Computed values

When interstitial O complexed with a W atom occupying a Hf lattice site (O_i–W_Hf) in monoclinic HfO2 (P2_1/c) (charge -1, spin 1/2, about C1 symmetry, nucleus: O with 1 W at 1.96 Å and 3 Hf at 2.18 to 2.83 Å, 1.96 Å from the atom with the most spin) is calculated with DD-PBE0 on HSE06 geometries, the isotropic ¹⁷O hyperfine coupling a is -1.12 MHz, the axial ¹⁷O hyperfine coupling b (A∥ = a + 2b) is -6.15 MHz, the quadrupole coupling eQVzz/h of ¹⁷O is -3.64 MHz and the net spin on the atom (in its Voronoi cell) is 0.032 electrons. When a H interstitial defect complexed with a La atom occupying a Hf lattice site (H_i–La_Hf) in HfZrO4 (Pc) (polar orthorhombic phase, Hf and Zr in alternate (001) planes, charge +1, spin 1/2, about C1 symmetry, nucleus: O with 2 Hf at 2.04 to 2.14 Å and 1 Zr at 2.15 Å, 4.55 Å from the atom with the most spin) is calculated with PBEsol on HSE06 geometries (remark: a lower, rearranged state exists), the isotropic ¹⁷O hyperfine coupling a is -2.47 MHz, the axial ¹⁷O hyperfine coupling b (A∥ = a + 2b) is -6.25 MHz, the quadrupole coupling eQVzz/h of ¹⁷O is 1.08 MHz and the net spin on the atom (in its Voronoi cell) is 0.040 electrons. When Ca on Al's site next to Si on Al's site in α-Al2O3 (R-3c) (charge -1, spin 1/2, about C1 symmetry, nucleus: O with 3 Al at 1.80 to 1.94 Å, 2.36 Å from the atom with the most spin) is calculated with HSE06 (remark: this charge is never the stable one), the isotropic ¹⁷O hyperfine coupling a is -105 MHz, the axial ¹⁷O hyperfine coupling b (A∥ = a + 2b) is -11.8 MHz, the quadrupole coupling eQVzz/h of ¹⁷O is 2.29 MHz, the field-gradient asymmetry η is 0.75, the net spin on the atom (in its Voronoi cell) is 0.088 electrons and the net s spin on the atom (in its PAW sphere) is 0.011 electrons. When a Si atom occupying a Ge lattice site complexed with an Al atom occupying a Ge lattice site (Si_Ge–Al_Ge) in alpha-quartz GeO2 (P3_121) (charge 0, spin 1/2, about C1 symmetry, nucleus: O with 1 Al at 1.72 Å and 1 Ge at 1.72 Å, 2.68 Å from the atom with the most spin) is calculated with HSE06 (remark: HSE06, which gave the structure, may spread the hole too far), the isotropic ¹⁷O hyperfine coupling a is -14.9 MHz, the axial ¹⁷O hyperfine coupling b (A∥ = a + 2b) is -19.7 MHz, the quadrupole coupling eQVzz/h of ¹⁷O is -5.51 MHz, the field-gradient asymmetry η is 0.31, the net spin on the atom (in its Voronoi cell) is 0.117 electrons and the net s spin on the atom (in its PAW sphere) is 0.003 electrons.